* ScAl (Pm-3m), interstitial O next to a vacancy of Al: r2SCAN Ω_rel (supercell size: 216 sites) -2.6 Å3, shortest defect–Al distance 1.84 Å, O–vacancy-centre distance 1.75 Å, Bader charge of the O defect atom -1.65 e
* monoclinic ZrO₂ (P2₁/c), Tc(Zr), charge +2, spin 1/2, about C1 symmetry, nucleus: O with 1 Tc at 1.98 Å and 2 Zr at 2.12 to 2.13 Å, 1.98 Å from the atom with the most spin: r2SCAN on HSE06 geometries (remark: in a test radical the isotropic part was over 25% off the all-electron value) ¹⁷O hyperfine coupling (Axx + Ayy + Azz)/3 -1.91 MHz, A_dip(¹⁷O) (A∥ = A_iso + 2A_dip) -4.22 MHz
* amorphous 10:1:1 indium-gallium-zinc oxide, O atom (bonded to 3 In and 1 Zn at 1.99 to 2.29 Å), defect-free quenched configuration #6: r2SCAN (remark: such values missed their lab check; a learned potential made the glass) ¹⁷O quadrupole coupling C_Q (eQV_zz/h) 2.06 MHz, η (EFG) 0.79
* gas-phase dissociation As(iPr)3⁺ → As(iPr)2 + iPr⁺: ωB97M-V//ωB97X-D3(BJ) (remark: not checked against measurements) ΔE of dissociation at 0 K 2.30 eV
* α-cristobalite SiO₂(101) with a single-silanol surface concentration of 4.9 × 10¹⁴ cm⁻², reaction O-Si(OEt)3* + OH → O-Si(OEt)2(OCHMe)* + H2O (hydrogen abstraction by a radical; following O-H* + Si(OEt)4 → O-Si(OEt)3* + EtOH; the grafted Si is bonded to one O of the surface), periodic cell with a 1.63 nm² cross section: RPBE//r2SCAN+rVV10 (remark: not checked against measurements) energy of reaction ΔEr (reactants and products both separated) -1.18 eV, ΔE_rxn from separated reactants to products still adsorbed on the surface -1.51 eV, E_des of the gas-phase product 0.32 eV
* Si(001)/SiO₂ interface, Si dangling bond (backed by three Si, a centre of the Pb family) near the interface, 0.9 Å into the Si from interface 1, total charge 0, reaction: Si-F + H2O → Si-OH + HF: r2SCAN + transition-state theory with a kT/h prefactor (remark: one path at one site in one model; the reactants have a lower arrangement; not checked against measurements) log10 of the ZPE-corrected forward rate constant in s⁻¹ at 125 °C 2.9, log10 of the ZPE-corrected forward rate constant in s⁻¹ at 400 °C 7.2
* amorphous In-Zn-O with In:Zn = 1:2, Zn atom (bonded to 4 O at 1.91 to 2.10 Å), defect-free quenched configuration #4: HSE06 on r2SCAN geometries (remark: such values missed their lab check; a learned potential made the glass) ⁶⁷Zn C_Q 21.6 MHz
* amorphous 1:4:1 indium-gallium-zinc oxide, In atom (bonded to 4 O; 3.34 Å from the defect) at an O vacancy (charge 0; the missing O was bonded to 3 Ga; nearest metals Ga at 2.2 Å, Ga at 2.3 Å, Ga at 2.3 Å, Zn at 2.8 Å and Ga at 3.1 Å): r2SCAN (remark: such values missed their lab check, which had only other elements; a learned potential made the glass; includes a lasting rearrangement of the glass) ¹¹⁵In NMR quadrupolar coupling parameter C_Q -136 MHz, η (EFG) 0.51
* HfB₂ (P6/mmm), vacancy-mediated Mg diffusion, substitutional on the Hf site, paired with V_Hf: PBEsol on r2SCAN geometries (remark: not checked against measurements; activation energies built on it missed their lab check) migration energy in the (001) plane 5.87 eV, upper bound on the barrier to 3D long-range migration, Em 9.11 eV, highest saddle-point energy for solute jumps, relative to the most stable solute–vacancy pair 2.43 eV
* initial complex formed between Ru(OH)₂Cl₂ and H₂O in the gas phase before protolytic cleavage to Ru(OH)₃Cl and HCl, S = 0: PW6B95-D3(BJ)//ωB97X-D3(BJ) (remark: not checked against measurements) ΔH(298 K) relative to separated reactants -87.5 kJ mol⁻¹
* missing oxygen atom with 2 added hydrogen atoms near the interface of o-Hf₀.₅Zr₀.₅O₂(100) on a-SiO₂, 0.3 Å deep in the o-phase Hf₀.₅Zr₀.₅O₂, relative to interface 1: r2SCAN (remark: one site in one model; a metastable level in HSE06; the passivant doesn't stay bonded at the defect; its depth differs with its charge; the same calculation in HSE06 missed its lab check) ε(+3/+2) − E_VBM (orthorhombic Hf₀.₅Zr₀.₅O₂) 0.05 eV
* elementary step (CH₃)₃CNH₂* → CH₃C(CH₂)(CH₃)NH₂* + H* on CO-covered Rh(111) with 7.9 preadsorbed CO per nm², simulation cell of 1.01 nm² in the surface plane: harmonic transition-state theory on optB88-vdW//rev-vdW-DF2 (remark: the same calculation in rev-vdW-DF2 missed its lab check on clean surfaces' barriers; may be too fast, as any rise to the separated fragments isn't counted) log10 k_fwd (s⁻¹) at 200 °C 5.2, log10 k_fwd (s⁻¹) at 300 °C 6.5, log10 k_fwd (s⁻¹) at 400 °C 7.4
* a free-standing (101) film of 6 cation layers cut from tetragonal (P42/nmc) Hf0.5Zr0.5O2, indexed on a 3.6 × 3.6 × 5.2 Å cell, Hf and Zr in alternate planes, with 2 H2O taken up on each face, doped with 2 N for O and 1 O vacancy per 45 Å² cell, dopants in the outermost cation layer at the face with the higher vacuum level before doping: r2SCAN+rVV10 (remark: not checked against measurements) average change in host bond vectors far from the dopant sites 0.01 Å
* one Mg atom on an otherwise adsorbate-free monoclinic HfO₂(-111) slab, no reaction with the surface: PBEsol (remark: the same calculation in r2SCAN+rVV10 missed its lab check; rests on an intact structure that is metastable against reacting with the surface) energy required to remove the adatom from the surface to vacuum as a free atom 0.85 eV
* solid Lu(C15H26NSi)(C4H14NSi2)2 (C15H26NSi has SMILES Cc1c(C)c(C)[c-]([Si](C)(C)N2CCCC2)c1C, C4H14NSi2 has SMILES C[SiH](C)[N-][SiH](C)C), molecular solid, P21/c, 4 f.u. per primitive cell: r2SCAN+rVV10//rev-vdW-DF2 (remark: the same calculation in rev-vdW-DF2 missed its lab check on differences between like compounds) E_sub (no ZPE or thermal corrections) 168.6 kJ mol⁻¹, approximate solid-to-gas enthalpy change at 298 K (static energy change − 2RT) 163.7 kJ mol⁻¹
* a Si dangling bond (backed by three Si) near the interface of HfO2 on Si(001), 0.7 Å into the Si from interface 2, the lower (001) face of Si against HfO2, total charge 0, reaction: Si-H + H2O → Si-OH + H2: r2SCAN (remark: one path at one site in one model; an end point may not be fully relaxed; more than one step, with one saddle converged; the path dips below its end; not checked against measurements) reverse activation energy 1.52 eV
* amorphous Ga-Zn-O with Ga:Zn = 2:1, Zn atom (neighbours O at 1.96, 1.98, 1.98, 2.02 and 2.36 Å; nearest metal Ga at 3.07 Å; 2.06 Å from the defect) at an O vacancy with one H 3.6 Å away (charge 0; as H on metal; the missing O was bonded to 2 Ga and 1 Zn; the metals nearest to the vacant site are Ga at 1.6 Å, Ga at 1.8 Å, Zn at 2.1 Å, Ga at 3.2 Å and Ga at 3.3 Å): r2SCAN (remark: a learned potential made the glass; this form is never the stable one in HSE06) spin-up minus spin-down s-electron count in the atomic PAW sphere -0.001 electrons, p-electron spin moment of the atom within its PAW sphere -0.001 electrons, l = 2 spin population in the atom's PAW augmentation sphere 0.001 electrons
* amorphous In-Ga-O with In:Ga = 1:5, Ga atom (bonded to 5 O; to 4 O without the defect; 3.79 Å from the defect) at an O vacancy (charge +2; the missing O was bonded to 3 Ga; nearest metals Ga at 1.9 Å, Ga at 1.9 Å, Ga at 2.0 Å, Ga at 3.5 Å and Ga at 3.6 Å): r2SCAN (remark: not checked against measurements; a learned potential made the glass; without the cell's charged background, about 0.2 eV higher per unit of positive charge; with the core hole its sign may differ) ΔEB(Ga 1s, initial state) with respect to the pristine-film Ga average 0.06 eV, initial-state gallium 1s core-electron binding energy minus that of the same atom without the defect -0.14 eV
* •Si≡Si3 defect near the Al₂O₃/Si(001) interface, 0.5 Å into the Si from interface 2, the lower (001) face of Si against Al2O3, total charge 0, reaction: among the atoms of Si-Cl + H2O, a step that breaks Si-Cl, Al-O and O-H and forms Si-O, Al-Cl and O-H: HISS (remark: one path at one site in one model; the products have a lower arrangement; not checked against measurements) reaction energy, ΔE -0.54 eV
* amorphous In-Zn oxide (In:Zn = 1:3), O atom (neighbours Zn at 1.95 Å (which has 4 O), In at 2.06 Å (5 O), In at 2.11 Å (6 O), Zn at 2.25 Å (4 O); 2.61 Å from the defect) at an O vacancy with one H 2.1 Å away (charge -1; as H on metal; the missing O was bonded to 2 In and 2 Zn; the metals nearest to the vacant site are Zn at 1.7 Å, In at 2.0 Å, Zn at 2.3 Å, In at 2.6 Å and Zn at 2.6 Å): HSE06 ΔSCF on r2SCAN geometries (remark: not checked against measurements; a learned potential made the glass; it may ionize in a larger cell; metals trap two of the electrons, and in HSE06 such forms are almost never as stable as charge +1; without the cell's charged background, about 0.2 eV higher per unit of positive charge) O 1s core-level shift (CLS) from the mean O binding energy in the pristine film -0.03 eV
* zinc-blende GaAs (F-43m), As(Ga)-B(Ga) complex, charge state +2: r2SCAN atoms-in-molecules (AIM) charge of one arsenic atom 4.3 Å from the defect's center -0.42 e, q_Bader(Ga) averaged over 2 atoms 4.4 Å from the defect center 0.67 e, q_Bader(Ga) averaged over 2 atoms 5.2 Å from the defect center 0.67 e, atoms-in-molecules (AIM) charge of one gallium atom 5.9 Å from the defect's center 0.67 e
* single Zn adatom on the Mo(211) surface: transition-state theory on PBEsol with r2SCAN+rVV10's prefactor (remark: the same calculation in r2SCAN+rVV10 missed its lab check on barriers) k_hop per path along the easiest direction (T = 25 °C) 9.4e+06 s⁻¹, k_hop per path along the easiest direction (T = 100 °C) 1.1e+08 s⁻¹, k_hop per path along the easiest direction (T = 250 °C) 2e+09 s⁻¹, k_hop per path along the easiest direction (T = 400 °C) 9.6e+09 s⁻¹
* amorphous 3:2:1 indium-gallium-zinc oxide, O atom (bonded to 3 In and 1 Ga; 2.52 Å from the defect) at interstitial H (charge -1; as H on metal; nearest metals Ga at 1.7 Å, In at 2.1 Å, In at 2.1 Å, In at 2.9 Å and Ga at 3.2 Å): r2SCAN (remark: such values missed their lab check; a learned potential made the glass; usually not the lowest form at this charge) ¹⁷O quadrupole coupling C_Q (eQV_zz/h) 2.31 MHz, η (EFG) 0.24
* SiF₃-NHSiH₃ Si3N4 model cluster at the second transition state of its Si-N bond hydrolysis in pure water, 4 further explicit waters, in pure water, associative path; at this point: H transfer: ωB97M-V/SMD//B3LYP-D4 Wiberg bond order (WBO) of the silicon–nitrogen bond to the leaving group 0.75, IAO charge on the central Si atom 1.97 e, IAO partial charge of the leaving nitrogen atom -1.19 e
* ZnTe (F-43m), tellurium vacancies, [defect] = 1×10²⁰ cm⁻³, q = +2, ignoring scattering from mobile carriers: r2SCAN + T-matrix and Boltzmann transport (remark: this method missed its lab check on dopants that give free carriers; the defect's scattering is probably a little low; a lower structure may have been missed; this charge state may not be the stable one) lattice thermal conductivity at 300 K with a boundary scattering length of 20 nm 1.97 W/m·K, lattice thermal conductivity at 300 K with a boundary scattering length of 100 nm 3.21 W/m·K, lattice thermal conductivity at 300 K with a boundary scattering length of 1000 nm 4.92 W/m·K
* alpha-Al₂O₃, Zn(Al)-v(Al) complex, charge -1, spin 3/2, about C1 symmetry, nucleus: Al with 6 O at 1.82 to 2.00 Å, 3.71 Å from the atom with the most spin, mean of 2 alike: r2SCAN on HSE06 geometries (remark: the ground state is unsure) aluminum-27 nuclear quadrupole coupling eQV_zz/h 3.32 MHz, integrated spin magnetization in the atom's Voronoi volume -0.005 electrons
* As vacancy close to the interface between Al₂O₃ and the As-terminated In₀.₅Ga₀.₅As(001) surface, 3.8 Å into the In₀.₅Ga₀.₅As from interface 1, the upper As-terminated (001) face of In₀.₅Ga₀.₅As against Al₂O₃, site bonded to 2 Ga + 2 In: HSE06 (remark: one site in one model; one charge is only metastable; includes a wider rearrangement of the stack; this method missed its lab check; includes rebonding) mass-weighted atomic displacement on charge capture or emission, ΔQ (+3/+1) 65.7 amu^½ Å
* gas-phase dissociation ZrCl3(dmae) → ZrCl3 + dmae, dmae: 2-dimethylaminoethoxo: r2SCAN-D4//ωB97X-D3(BJ) (remark: not checked against measurements) dissociation energy at 0 K 5.21 eV
* dissociation of adsorbed CH₃CH₂OH into CH₃CHOH* and H* on Ru(0001) bearing 1.3 2,4-dimethylpentadienyl per nm², 1.59 nm² cell, dmpd: 2,4-dimethylpentadienyl: harmonic transition-state theory on RPBE//rev-vdW-DF2 log10 of the reverse rate constant in s⁻¹ at 300 °C, per site at unit coverages 7.0
* the aqueous cleavage of the Si-Si bond of SiH3-SiH3 (a cluster model of silicon) by F⁻, 4 further explicit waters, etchant at 1 mol/L, associative path: LC-ωPBE-D3(BJ)/SMD//B3LYP-D4 (remark: this method missed its lab check; rough, as its top isn't a saddle) Gibbs free energy barrier at 25 °C (largest rise from the reactants or any preceding minimum) 104.7 kJ mol⁻¹, log10 of the pseudo-first-order Eyring rate constant per bond in s⁻¹ at 25 °C and 1 mol/L etchant -5.5
* the aqueous cleavage of the Ga-N bond of Ga(OH)2(H2O)-NHGa(OH)2(H2O) (a cluster model of GaN) by two HF, 3 further explicit waters, etchant at 1 mol/L, its parts already together, a path on which the metal first binds the new group: r2SCAN-D4/SMD//B3LYP-D4 (remark: this method missed its lab check; includes the metal's uptake of water; the metal may hold too few waters; forms with a further bridge, which can be much lower, were left out) G_rel of the 1st intermediate (intact bond, new metal-bound group other than H2O, T = 25 °C, referenced to separated reactants) -49.9 kJ mol⁻¹, Gibbs free energy change ΔG on going from the separated reactants to the second TS (Ga–F bond formation) at 25 °C -26.6 kJ mol⁻¹
* gaseous Sb(OEt)2, name: diethoxoantimony: G0W0@ωB97X-D3(BJ)//ωB97X-D3(BJ) (remark: not checked against measurements) binding energy of occupied level 19, counted from the highest, with levels of like energy grouped 20.3 eV, binding energy of occupied level 20, counted from the highest, with levels of like energy grouped 20.6 eV, binding energy of occupied level 21, counted from the highest, with levels of like energy grouped 23.9 eV, binding energy of occupied level 22, counted from the highest, with levels of like energy grouped 30.1 eV, binding energy of occupied level 23, counted from the highest, with levels of like energy grouped 30.5 eV